Computed values

LAK with a full core hole on r2SCAN geometries gives an O atom (neighbours Ga at 1.84 Å (which has 4 O), Ga at 1.87 Å (5 O), In at 2.19 Å (5 O)) in amorphous phase of In-Ga-Zn-O with 1:4:1 cation stoichiometry (pristine, quenched model 4, 1 eV broadening, energies calibrated against the measured ZnO peak) (remark: not checked against measurements; a learned potential made the glass) an O K-edge absorption intensity at the top of peak 1 of 4 (as a cross section) of 1.05 Mb, an O K-edge XAS peak cross-section (peak 2 of 4) of 0.79 Mb, an oxygen K-edge X-ray absorption cross section at peak 3 of 4 of 0.61 Mb and an O K-edge absorption cross section at the 4th of 4 peaks of 0.41 Mb.